DFT results

Formula	Case	Functional	Remark	¹⁷O Fermi contact term [MHz]	Smallest-magnitude principal component of the oxygen-17 hyperfine interaction [MHz]	Intermediate-magnitude principal component of the oxygen-17 hyperfine interaction [MHz]	Principal value of A(¹⁷O) with the largest magnitude [MHz]
amorphous InGaZnO4	O atom (neighbours Ga at 1.83 Å (which has 3 O), Ga at 1.92 Å (5 O), Zn at 1.92 Å (4 O); 3.72 Å from the defect) at an O vacancy holding one H (charge 0; as H on metal; the missing O was bonded to 1 Ga and 2 Zn; nearest metals Zn at 1.9 Å, Ga at 1.9 Å, Zn at 2.2 Å, Ga at 2.8 Å and Zn at 2.9 Å)	LAK on r2SCAN geometries	not checked against measurements; a learned potential made the glass; the structure isn't a minimum in HSE06; this form is never the stable one in HSE06	-38.5	-24.0	-24.3	-67.2